dried amorphous SiO2 substrate with exposed, strained silicon sites and 1.4 × 10¹⁴ free OH groups per cm², intact adsorbed HfF4, areal coverage of 0.69 per square nanometer
functional: r²SCAN on r²SCAN+rVV10 geometries
remark: one small patch, and a learned potential made the glass; the surface is metastable, as it has a lower form; partly dissociated, with a bond stretched by over 18%; at best metastable, as a reacted form is lower
adsorbate-induced vacuum level shift relative to the adsorbate-free surface: -0.03 eV

bare (0001) surface of α-Al2O3, adsorbed product of the step Hf(NEtMe)4 → Hf(NEtMe)3* + NEtMe*, areal coverage of 0.73 per square nanometer
functional: r²SCAN on r²SCAN+rVV10 geometries
remark: the product may have lower forms
adsorbate-induced vacuum level shift relative to the adsorbate-free surface: -0.26 eV

amorphous HfO2 with 6.7 OH groups/nm², intact adsorbed NF3, areal coverage of 0.84 per square nanometer
functional: r²SCAN on r²SCAN+rVV10 geometries
remark: one small patch, and a learned potential made the glass
adsorbate-induced vacuum level shift relative to the adsorbate-free surface: -0.05 eV

silicon (100) surface in the 2×1 reconstruction with one chlorine atom bonded to each dimer atom, reacted HfI4 (split into ClHfI3 (with Cl from the slab, with no bond to the surface) and I (on Si)), areal coverage of 0.85 per square nanometer
functional: r²SCAN on r²SCAN+rVV10 geometries
remark: other products may be lower
adsorbate-induced vacuum level shift relative to the adsorbate-free surface: -0.06 eV